Computed values

Ga3As2Sb (I-4m2), (100) surface, 6.2 Å film; PBE (remark: doubtful: it includes the strain energy of another functional's geometry); surface energy: 0.5 J/m2
B2 N1 P1, two-dimensional crystal; PBE; lattice constant a: 2.864 Å; mean distance to the nearest neighbour: 1.564 Å; height between the outermost atoms: 0.000 Å; mean distance from N to its 3 nearest neighbours: 1.524 Å; mean distance from P to its 3 nearest neighbours: 1.810 Å
beta-pentalithium aluminate (0 1 0) surface, 6.4 Å thick film; WC (remark: doubtful: it includes the strain energy of another functional's geometry); surface energy: 1.0 J/m2
Ti1 W1 (1 0 0) surface (P21/m, No. 11), 5.5 Å thick film; EAM (force field); surface energy: 2.3 J/m2